Q: What does r2SCAN+rVV10 give for BiPh3 adsorbed on bare Cu(111) (coverage 0.67 per nm², intact) (remark: at best metastable, as a reacted form is lower in r2SCAN+rVV10)?
A: The closest bonding distance of adsorbate Bi to surface Cu is 2.66 angstrom.